Simulation summary

Li₂GeSe₃ (space group Cc) by GGA-PBEsol → mean interatomic distance between lithium and its 4 nearest neighbouring atoms 2.556 Å